First-principles data

| Crystal | Symmetry | Case | Method | Remark | Result | experimental value |
|---|---|---|---|---|---|---|
| Na2MnI6 | Fm-3m | - | HSE06 | doubtful: it includes the strain energy of another functional's geometry | formation energy -0.78 eV/atom | - |
| ZrNi$_{2}$SiGe | I4mm | - | vdW-DF-C09 | - | calculated band gap 0.00 eV | - |
| CsRbNiI$_{5}$ | Imm2 | - | optPBE-vdW | - | calculated band gap 0.19 eV | - |
| UAs$_{2}$ | P4/nmm | - | HISS | - | calculated band gap 0.00 eV | band gap 0 eV (a metal, no gap) |
| Zr2Ir3CuSi4 | P-4m2 | - | LAK | - | density of states within about 0.2 eV of the Fermi level 0.390 states/eV per atom | - |
| InZnVF6 | P312 | spins alternating (10-11) planes | HSE06 | - | net magnetic moment 0.00 μB/atom | - |
| HNiS$_{2}$ | Pmn2$_{1}$ | - | r²SCAN+D3(BJ) | - | density 3.612 g/cm³; mean distance to the nearest neighbour 1.786 Å; lattice constant a 3.285 Å; lattice constant b 7.167 Å; lattice constant c 4.836 Å; mean distance from the Ni site to its 6 nearest neighbours 2.298 Å | - |
| Ta3Ir4Co | P4/mmm | - | r2SCAN | - | calculated band gap 0.00 eV | - |
| Ta2O5 | C2/m | +4.5% shear strain between [001] and [010] | PET-OMat-S (machine-learned potential) | - | energy relative to the unstrained cell 2.689 meV/atom; shear stress 1.022 GPa | - |
| Ru2CoAl4 | R-3m | - | MACE-MPA-0 (machine-learned potential) | - | elastic constant C44 46.36 GPa; Poisson's ratio (Hill average) 0.322; longitudinal speed of sound in a polycrystal 6.335 km/s; transverse speed of sound in a polycrystal 3.245 km/s; elastic Debye temperature 445.1 K | - |
| CsIO$_{3}$ | R3m | - | r2SCAN | - | lowest optical phonon at the zone centre (negative if imaginary) 80.80 cm⁻¹ | - |
| RhCo$_{3}$Al$_{4}$ | P4/mmm | - | r2SCAN | - | volume 11.8 Å³/atom | - |
| SmIr$_{3}$B | Pm$\bar{3}$m | +1.5% biaxial strain parallel to (001), zero out-of-plane strain | r2SCAN | - | net magnetic moment 0.99 μB/atom | - |
| TaP | Cmcm | biaxially strained by +2% in the (001) plane | SCAN | - | volume 15.8 Å³/atom | - |
| MnTiVO4 | Cm | - | N12 | not the ground state | density of states within about 0.2 eV of the Fermi level 0.681 states/eV per atom; spin polarisation near the Fermi level 46.89 %; largest spin moment on one atom 4.091 μB | - |
| In$_{9}$GaPb$_{2}$ | P4/mmm | biaxially strained by +1.5% in the (010) plane | r2SCAN | - | calculated band gap 0.00 eV | - |
| PbSnS$_{2}$ | Amm2 | biaxially strained by +2% in the (001) plane | r2SCAN | - | hole mass (harmonic mean over directions) 0.230 m_e | - |
| Sr$_{3}$Al$_{3}$Ge$_{2}$NbO$_{14}$ | P321 | - | PBEsol | - | mean electron effective mass 1.29 m_e | - |
| FeCu2Al4 | I4/mmm | - | r2SCAN | - | formation energy -0.19 eV/atom | - |
| RbPrSe2 | R-3m | - | mBEEF | doubtful | density of states within about 0.2 eV of the Fermi level 0.961 states/eV per atom | - |
| Sc$_{5}$As$_{4}$Se | Immm | - | SCAN | - | density of states within about 0.2 eV of the Fermi level 0.198 states/eV per atom | - |
| NiTaNb$_{2}$W$_{4}$ | C2/m | - | RPA@r²SCAN | - | formation energy 0.08 eV/atom | - |
| LiBi$_{4}$Sb$_{3}$O$_{14}$ | C2/c | - | PBEsol | - | bulk modulus 133 GPa | - |
| C6H6BFO2 | P21/c | +1% biaxial strain in the (010) plane | HSE06+D3 | - | calculated band gap 4.93 eV | - |
| InN | P4$_{2}$/mnm | - | HSE06 | - | calculated band gap 0.82 eV | InN (phase not stated): band gap 0.7 eV (298 K, low doping, approximate) |
| RbLiWO4 | P63 | on the lattice of RbLiCrO4 | B1WC | - | calculated smallest direct gap 6.489 eV | - |
| HfWN | P4/nmm | - | PET-OMat-S (machine-learned potential) | without LO-TO splitting | highest zone-center phonon frequency 550 cm-1 | - |
| RbLiGeF$_{6}$ | P312 | biaxially strained by +1% in the (11$\bar{2}$0) plane | r2SCAN | - | median energy of the optical transitions 16.85 eV; energy relative to the unstrained cell 0.132 meV/atom; mean in-plane stress, positive in tension 0.539 GPa | - |
| InSbSe$_{2}$ | P4/mmm | - | MACE-MPA-0 (machine-learned potential) | - | lowest optical phonon at the zone centre (negative if imaginary) -80.62 cm⁻¹ | - |
| HfTiSn$_{2}$Se$_{2}$Te$_{6}$ | P1 | - | rVV10 | doubtful: it relaxed to a cell whose proportions differ from the given one's by over 8% | density of states within about 0.4 eV of the Fermi level 0.552 states/eV per atom | - |
| Li$_{2}$RuBr$_{6}$ | R$\bar{3}$ | - | optPBE-vdW | - | net magnetic moment 0.22 μB/atom | - |
| Pt4S3Se3Te2 | Cm | +1.8% shear strain between [100] and [010] | LDA | - | density of states within about 0.4 eV of the Fermi level 0.331 states/eV per atom | - |